{"compound": "Al1 B1 P2", "space_group": "#115", "system": "(110) plane strained biaxially by -2.25%", "method": "DFT-PBE", "calculated band-gap energy [eV]": 0.53}
{"compound": "3C-silicon carbide", "system": "at 15 GPa", "method": "DFT-PBE", "calculated band-gap energy [eV]": 1.32, "experimental value": "SiC (3C, F-43m) at ambient pressure: band gap 2.36 eV (approximate)"}
{"compound": "TiTa3Al2C2", "space_group": "P3m1", "system": "on the lattice of TiW3Al2C2", "method": "DFT-PBEsol", "phonon contribution to the basal-plane electrical resistivity at 300 K [micro-ohm cm]": 12.39, "c-axis ρe-ph at 300 K [micro-ohm cm]": 49.18, "electron-phonon coupling parameter": 0.258, "electronic MFP λe (T = 300 K) [nm]": 10.35}
{"compound": "CsCl-type ruthenium aluminide", "system": "(111) plane strained biaxially by -0.75%", "method": "DFT-PBE", "DOS near EF (about ±0.2 eV) [states/eV per atom]": 0.801, "average electron speed at the Fermi level [10⁵ m/s]": 5.502, "polarization-averaged intraband plasma energy [eV]": 7.785, "free-carrier plasma energy in the ab plane [eV]": 7.817, "Drude plasma energy ħω_p along the c axis [eV]": 7.721, "orientationally averaged ρλ figure of merit [10⁻¹⁶ Ω m²]": 5.577}